{"compound": "an adlayer of NH2 on Al/Cu-terminated η2-CuAl(001) (axes b < c < a)", "system": "1.23 nm² cell", "method": "rev-vdW-DF2", "remark": "the surface itself rearranges; at best metastable in rev-vdW-DF2; may be far too high, as forms that rebuild the surface were set aside", "work function (9.7 per nm²) [eV]": 2.55, "mean Bader charge per adsorbate (9.7 per nm²) [e]": -0.82}
{"compound": "Ru (ruthenium)", "space_group": "P6_3/mmc", "system": "free-standing (10-10) slab, 1.17 nm thick,, 10 atomic layers thick, both surfaces Ru-terminated and cut 0.78 Å above the subsurface layer, top surface covered by an ordered F overlayer of 8.7 atoms nm⁻²", "method": "PBEsol on rescaled r2SCAN geometries", "remark": "this method missed its lab check on elements' work functions", "work function (mean of the top and bottom faces) [eV]": 5.61}
{"compound": "Nb(110) surface carrying 4.3 adsorbed nitrogen atoms per nm², with no termination before adsorption", "system": "A = 0.92 nm² per surface cell", "method": "RPBE//r2SCAN+rVV10", "remark": "r2SCAN+rVV10 missed its lab check on level shifts", "work function [eV]": 4.06, "change in work function from the unmodified surface [eV]": -0.33}
{"compound": "CO(ads) on RuAl(110), mixed Al–Ru termination", "system": "lateral cell area: 1.01 nm²", "method": "rev-vdW-DF2", "work function (11.8 per nm²) [eV]": 6.35, "mean Bader charge per adsorbate (11.8 per nm²) [e]": -0.28, "work function (12.8 per nm²) [eV]": 6.30, "mean Bader charge per adsorbate (12.8 per nm²) [e]": -0.31}